Calculated properties

compound & space group & theory & remark & formation energy [eV/atom] \\
\hline
HfFePd$_{6}$ & P4/mmm & r2SCAN & not the ground state & -0.52 \\
Fe$_{5}$PtPdNi & Immm & PBEsol & - & -0.02 \\
CdPb$_{2}$SnS$_{4}$ & C2/m & PBEsol & - & -0.53 \\
Y3CuAg2Ga3 & P-62m & PBEsol & - & -0.51 \\
Mn3Pd5 & P2/m & HSE06 & doubtful: it includes the strain energy of another functional's geometry & -0.61 \\
Mo$_{2}$CoAl$_{3}$ & R-3m & HSE06 & doubtful: it includes the strain energy of another functional's geometry & -0.25 \\
ZrPdGe & P6$_{3}$mc & HSE06 & - & -0.99 \\
Ba3LaTa4Ir4 & I4mm & SG4 & - & -0.24 \\
Li$_{2}$HgSnS$_{2}$Te$_{2}$ & Fmm2 & r2SCAN & - & -0.70 \\
ordered MgS$_{0.6}$Te$_{0.4}$ & Immm & r2SCAN+rVV10 & - & -1.38 \\
Pt3PdTe8 & R-3m & r2SCAN+D3(BJ) & - & -0.38 \\
BaAu$_{4}$Se$_{3}$ & Cmcm & PBEsol & - & -0.44 \\